First-principles data

formula, space group, system, theory, remark, result
free-standing (100) nanosheet of β-Ga2O3 (C2/m) containing 6 layers of cations, -, "indexed on a 12.2 × 3.0 × 5.8 Å cell, 2×1 cell, with 1 × (O added as a peroxide) on each face per 35 Å² cell", LDA on r²SCAN+rVV10 geometries, not checked against measurements, "surface energy (mean of both faces, relative to the crystal and free O2 at 0 K) 1.1 J/m²; energy relative to the bulk β (C2/m) phase and free O2 at 0 K 196.8 meV per cation; energy change from the bare film (per O added as a peroxide, taking up O2, negative if favorable) 0.654 eV; magnitude of the difference between its faces' vacuum levels 0.00 eV"
the reaction Ru(Me-amd)* + O* → Ru(CH3NC(CH2)NCH3)* + OH* on Ru(10-11), -, "Me-amd: N,N'-dimethylacetamidinate", r²SCAN+rVV10//rev-vdW-DF2, "the same calculation in rev-vdW-DF2 missed its lab check; the barrier may be too low, as DFT didn't follow the whole path", activation barrier from the separately adsorbed reactants 1.10 eV
non-crystalline SiO2 with 4.1 surface OH groups per square nanometer, -, "reaction O-[C3H9Si]* + TaCl5 → O-TaCl4* + [C3H9Si]Cl at a full inhibitor layer of (dimethylamino)trimethylsilane (bound by SiMe3(NMe2) + H* → SiC3H9* + C2H7N; 2.8 per nm²), 1.45 nm² periodic slab model", HSE06-D3(BJ)//r²SCAN+rVV10, not checked against measurements; an unconfirmed saddle; one patch of a glass that a learned potential made; the slab has a lower form, transition-state energy (relative to the separated reactants) 0.94 eV; activation barrier (from the adsorbed state) 1.63 eV
amorphous phase of In-Ga-Zn-O with 3:1:2 cation stoichiometry, -, "In atom (bonded to 5 O at 2.04 to 2.35 Å), defect-free quenched configuration #4", LAK on r²SCAN geometries, "such values missed their lab check, which had only other elements; a learned potential made the glass", quadrupole coupling C_Q of ¹¹⁵In 400 MHz
Br in place of one Si atom 1.5 Å below the Si-terminated IrSi(011) surface, -, axes b < a < c, r²SCAN+rVV10 on rescaled rev-vdW-DF2 geometries, "the same calculation in rev-vdW-DF2 missed its lab check on pure metals; metastable, as the impurity lies over 1 eV lower away from the site; reference state: a whole plane shifted sideways, so it may depend on the slab's size", "segregation energy (from the like site 4.5 Å deep, negative if this site is favored) 0.04 eV"
dissociation of adsorbed CH4 into adsorbed CH3 and H on Ir(211), -, -, harmonic transition-state theory on optB88-vdW//rev-vdW-DF2, the same calculation in rev-vdW-DF2 missed its lab check on barriers, "log10 of the forward rate constant in s⁻¹ (200 °C) 9.8; log10 of the forward rate constant in s⁻¹ (300 °C) 10.1; log10 of the forward rate constant in s⁻¹ (400 °C) 10.4; log10 of the backward rate constant in s⁻¹ (300 °C, per site at unit coverages) 4.8; log10 of the reaction probability per collision from the gas (300 °C) -1.7"
amorphous Si3N4 with 4.3 NH2 and 4.3 NH per nm², -, "reaction [C2H3O2]* + Mo(C6H6)2 → [C2H3O2]Mo(C6H6)* + C6H6 at a full inhibitor layer of acetic acid (bound by AcOH + NH2* → C2H3O2* + NH3; 4.3 per nm²), 1.16 nm² cell", r²SCAN+rVV10, "not checked against measurements; a structure isn't fully relaxed; from a constrained structure, not a true saddle; its edge-sharing tetrahedra may be unusually reactive; one patch of a glass that a learned potential made; the slab has a lower form; the true top may be higher", transition-state energy (relative to the separated reactants) 0.05 eV
the gas-phase dissociative ionization e⁻ + GeCl3(Me-amd) → GeCl2(Me-amd) + Cl⁺ + 2 e⁻, -, "Me-amd: N,N'-dimethylacetamidinato", r²SCAN-D4//ωB97X-D3(BJ), not checked against measurements, thermochemical threshold energy at 0 K 16.68 eV
"hexafluoroacetylacetone (enol) adsorbed on amorphous Si2N2O with 1.7 NH2, 3.4 OH and 3.4 NH per nm²", -, "coverage 0.85 per nm², reacted: split into C5HO2F6 (unbound) and H (on N), 1 O-H bond opened", RPBE-D3//r²SCAN+rVV10, "not checked against measurements; one small patch, and a learned potential made the glass; the surface is metastable, as it has a lower form; other products may be lower", reactive adsorption energy from the gas (negative if exothermic) -0.93 eV
CH2F2 adsorbed on the clean anatase TiO2(101) surface, -, "not dissociated, surface concentration 0.86E14 cm-2", r²SCAN+rVV10, not checked against measurements, adsorption energy (negative if bound) -0.59 eV
elementary step CH3C(CH2)NH* → CH3C(CH2)N* + H* at the Ni/Si-terminated (111) surface of NiSi, -, -, rev-vdW-DF2, this method missed its lab check, activation barrier from the adsorbed reactant 1.42 eV
YNiAl2, Cmcm, r2SCAN-optimized geometry with lattice parameters a < c < b, PBEsol + Boltzmann transport with a constant mean free path, the same calculation in r2SCAN missed its lab check; so anisotropic that a polycrystal's value can lie far from the mean, apparent carrier density from the size of the mean Hall coefficient at 295 K 2.67 ×10²² cm⁻³; Hall mobility at 295 K per nm of mean free path 1.34 cm²/(V s)
C, Fd-3m, "Hf_{C}, optimal growth conditions for doping, Hf at -2.28 eV and C at 0.12 eV on a chemical-potential scale where the pure elements are 0", r²SCAN with HSE06 band edges, not converged with the cell's size; an unsure finite-size correction; not checked against measurements, formation energy with Fermi level at valence band top (charge +2) 15.15 eV
zincblende Ge0.5Si0.5, -, Pd_{Si}, DFT-HSE06, less sure for a partly filled d or f shell, transition level above valence band (0/-1) 0.76 eV; transition level below conduction band (0/-1) 0.33 eV
antipolar o-ZrO2 (Pbca) with 6.25% Li cation substitution compensated by 4.69% vacancies on the O sublattice, -, "fully relaxed, single Zr30Li2O61 SQS", HSE06 on r²SCAN+rVV10 geometries, not checked against measurements, calculated band gap (counting any defect levels) 5.3 eV
gaseous Si(NMe2)(OMe), -, name: (dimethylamido)(methoxo)silicon, binary-encounter-Bethe (BEB) theory on Hartree-Fock orbitals with an ωB97M-V threshold, not checked against measurements, "electron-impact ionization rate coefficient (Maxwellian electrons, kT = 2 eV) 5.2e-16 m³/s; electron-impact ionization rate coefficient (Maxwellian electrons, kT = 3 eV) 3.6e-15 m³/s; electron-impact ionization rate coefficient (Maxwellian electrons, kT = 5 eV) 2.1e-14 m³/s; electron-impact ionization rate coefficient (Maxwellian electrons, kT = 10 eV) 1e-13 m³/s"